Simulation summary

Calculations on a 2D form of tin platinum sulfide (Sn$_2$PtS$_6$) with r2SCAN yield a heat of formation of -0.51 eV atom⁻¹.
With optB88-vdW, we obtain for strontium zirconium hafnium oxide (Sr$_2$ZrHfO$_6$) (#12) (remark: doubtful: it includes the strain energy of another functional's geometry) a heat of formation of -3.71 eV atom⁻¹.
With PET-OMat-S (machine-learned potential), we obtain for CaSrPBr (#160) a heat of formation of -1.63 eV atom⁻¹.
With MACE-MPA-0 (machine-learned potential), we obtain for chromium germanide (Cr$_3$Ge) (#225) a heat of formation of 0.06 eV atom⁻¹.